DFT results

| Compound | Space group | Theory | Remark | E_surf [J/m²] |
|---|---|---|---|---|
| (0001) W2Re10C7 surface | P6_3/mmc | r²SCAN | - | 3.67 |
| (105) YFe2Ge2 surface | I4/mmm | GGA-PBEsol | - | 1.65 |
| (10-10) HgNi3O4 surface | P6_3/mmc | r²SCAN+U | - | 1.01 |
| (11-21) LiCaAs surface | P-62m | r²SCAN | - | 0.86 |
| (010) Y2SbTe2 surface | Ibam | r²SCAN | - | 0.45 |
| (001) GdCo surface | I4_1/amd | r²SCAN | - | 1.12 |
| (170) Be4Ga2Ge3SiN10 surface | C2 | r²SCAN | may be polar | 3.19 |
| (102) MnFe2Pd surface | Immm | r²SCAN | - | 2.02 |